Calculated properties

Cd₂F₂S (P3̄m1, #164) was studied in r2SCAN+rVV10, where its bulk modulus equals 99 GPa.